First-principles data

Q: What does a study of an altermagnet's splitting in HSE06 (with r2SCAN+U's k-mesh correction) give for Ni2(BO3)F in Pna21 (remark: from a coarse k-mesh)?
A: The mean altermagnetic splitting in HSE06 is 0.009 eV.

Q: What does a test of r2SCAN+U's magnetic order (no splitting calculated) give for tetragonal chromium tantalate in I41md?
A: The mean altermagnetic splitting in HSE06 is 0.000 eV.

Q: What does a study of an altermagnet's splitting in HSE06 (with r2SCAN's k-mesh correction) give for KCuFeF6 in P21/c (remark: from a coarse k-mesh)?
A: The mean altermagnetic splitting in HSE06 is 0.007 eV.

Task: estimate the a study of an altermagnet's splitting in HSE06 (with r2SCAN+U's k-mesh correction) result for Sr2Fe2O5 in Pnma (remark: from a coarse k-mesh).
Answer: mean altermagnetic splitting in HSE06 0.012 eV

Q: What does a study of an altermagnet's splitting in HSE06 (with r2SCAN's k-mesh correction) give for tetragonal Li3MnFe2F12 in I41md (remark: from a coarse k-mesh)?
A: The mean altermagnetic splitting in HSE06 is 0.185 eV.

Task: estimate the a study of an altermagnet's splitting in HSE06 (with r2SCAN's k-mesh correction) result for tetragonal Cu2Ni2MnF10 in P42/mnm (remark: from a coarse k-mesh).
Answer: mean altermagnetic splitting in HSE06 0.122 eV

Q: What does a study of an altermagnet's splitting in HSE06 (with r2SCAN+U's k-mesh correction) give for monoclinic LiMoF4 in P21/c?
A: The mean altermagnetic splitting in HSE06 is 0.016 eV.

Q: What does a study of an altermagnet's splitting in HSE06 (with r2SCAN+U's k-mesh correction) give for Sm2MnFeO6 in P21/c (remark: from a coarse k-mesh)?
A: The mean altermagnetic splitting in HSE06 is 0.126 eV.

Task: estimate the a study of an altermagnet's splitting in HSE06 (with r2SCAN's k-mesh correction) result for tetragonal Tl2FeVS4 in P4222 (remark: from a coarse k-mesh).
Answer: mean altermagnetic splitting in HSE06 0.100 eV

Task: estimate the a test of r2SCAN+rVV10's magnetic order (no splitting calculated) result for orthorhombic RbOsTaO6 in Imma.
Answer: mean altermagnetic splitting in HSE06 0.000 eV

Q: What does a study of an altermagnet's splitting in HSE06 (with r2SCAN+U's k-mesh correction) give for NdCrO3 in Pnma (remark: from a coarse k-mesh)?
A: The mean altermagnetic splitting in HSE06 is 0.018 eV.

Task: estimate the a study of an altermagnet's splitting in HSE06 (with r2SCAN+U's k-mesh correction) result for pyrochlore Hg2Ni2OF6 (remark: from a coarse k-mesh).
Answer: mean altermagnetic splitting in HSE06 0.028 eV